DFT results

monoclinic ZrO2, point defect N(O), charge 0, spin 1/2, on the O site with 3 Zr at a mean 2.09 Å, about C1 symmetry, nucleus: Zr with 6 O at 2.04 to 2.27 Å and 1 N at 2.20 Å, 2.2 Å from the atom with the most spin by DD-PBE0 on HSE06 geometries (remark: this charge is never the stable one) => quadrupolar coupling constant of ⁹¹Zr -28.9 MHz, atomic spin population (Voronoi partitioning) -0.007 electrons
monoclinic hafnium zirconium oxide (HfZrO4) [Pc], point defect Si(Hf), polar orthorhombic phase, Hf and Zr in alternate (001) planes, charge +1, spin 1/2, about C1 symmetry, nucleus: Zr with 7 O at 2.03 to 2.27 Å, 3.73 Å from the atom with the most spin by DD-PBE0 on HSE06 geometries => quadrupolar coupling constant of ⁹¹Zr -28.5 MHz, atomic spin population (Voronoi partitioning) -0.001 electrons